formula	space group	functional	remark	result
LiNbAs$_{2}$O$_{7}$	No. 1	r2SCAN	-	conduction-band effective mass 3.50 m0
plutonium tribromide	No. 12	r²SCAN+rVV10	-	net magnetization 1.25 μ_B/atom
CrNi$_{5}$P	No. 123	r2SCAN	metallic, and in good metals electrons carry most of the heat	bulk modulus divided by modulus of rigidity 2.41; longitudinal wave speed c$_{L}$ 6.27 km/s; shear sound velocity 3.24 km/s; average acoustic velocity 3.63 km/s; T$_{D}$ 481 K; κ$_{L}$,min 1.4 W/(m K)
K$_{4}$CdF$_{6}$	No. 167	HSE06	-	calculated E$_{g}$^dir 6.95 eV; calculated fundamental gap including spin–orbit effects 6.83 eV
C$_{8}$H$_{10}$FNO$_{4}$	No. 5	r²SCAN+rVV10	-	hole mass along the b-axis 1.1 m0; hole effective mass along [001] 48 m0
La$_{3}$Pd$_{4}$Zn$_{2}$	No. 12	r2SCAN	-	elastic stiffness constant C$_{11}$ 84.4 GPa; elastic stiffness constant C$_{12}$ 81.0 GPa; elastic stiffness constant C$_{13}$ 64.7 GPa; elastic stiffness constant C$_{22}$ 123 GPa; elastic stiffness constant C$_{23}$ 75.3 GPa; elastic stiffness constant C$_{33}$ 90.1 GPa
Sr2YPd4Sb3	P-4m2	r2SCAN	-	real part of the dielectric constant at a wavelength of 633 nm 0.30; imaginary relative permittivity (2nk) at 633 nm 12
CsBeI3	C2/m	r²SCAN+rVV10 shifted to the HSE06 gap	-	direct absorption edge (α = 1 μm⁻¹) 5.35 eV; calculated absorption onset relative to the band gap 0.23 eV; direct absorption edge (α = 10 μm⁻¹) 5.51 eV; direct-transition absorption coefficient α(589 nm) 0.00 per μm; ideal PCE at 0.5 μm absorber thickness (direct transitions only) 0.0 %